Within LAK on r2SCAN geometries, an O atom (of a hydroxyl; neighbours Ga at 1.89 Å (which has 4 O), Zn at 2.00 Å (4 O), In at 2.48 Å (6 O); H at 1.017 Å; 1.02 Å from the defect) at interstitial H (charge +1; as a hydroxyl; nearest metals Zn at 2.4 Å, In at 2.6 Å, Ga at 2.6 Å, In at 2.8 Å and In at 2.9 Å) in a-InGaZnO4 cooled at a rate of 270 × 10¹² K/s (remark: such values missed their lab check; a learned potential made the glass) is found to have a NQCC C_Q for ¹⁷O of -4.47 MHz and an asymmetry parameter η of the electric field gradient tensor of 0.69.